Computed values

lanthanum yttrium gallium oxide (La3Y2Ga3O12) (space group Ia-3d) (temperature: 600 K) was studied in r2SCAN, where its cubic anharmonicity of the forces at classical thermal amplitudes as a percentage of the harmonic term equals 22, its % of heat-carrying phonon scattering from 4ph processes equals 6 and its percentage of lattice thermal conductivity from wave-like tunnelling equals 34.
calcium silver arsenide (CaAgAs) (space group Pnma) (temperature: 300 K) was studied in r2SCAN, where its cubic anharmonicity of the forces at classical thermal amplitudes as a percentage of the harmonic term equals 21, its % of heat-carrying phonon scattering from 4ph processes equals 12 and its percentage of lattice thermal conductivity from wave-like tunnelling equals 11.